tetragonal ordered CdS₀.₅Se₀.₅ (P4̄m2), +1.5% biaxial strain in the (110) plane by PBE -> ε_⊥ (normal to the (110) plane) -2.119 %
tetragonal ordered Hf₀.₂₅Zr₀.₂₅Ti₀.₅O₂ (P4̄m2), -0.8% biaxial strain in the (110) plane by PBEsol -> ε_⊥ (normal to the (110) plane) 0.953 %
CuAu-ordered InAgSe₂, +3% biaxial strain in the (110) plane by PBEsol -> ε_⊥ (normal to the (110) plane) -4.729 %
tetragonal Ti₂HfSi₂ (I4/mmm), +2.4% biaxial strain in the (110) plane by PBE -> ε_⊥ (normal to the (110) plane) -1.774 %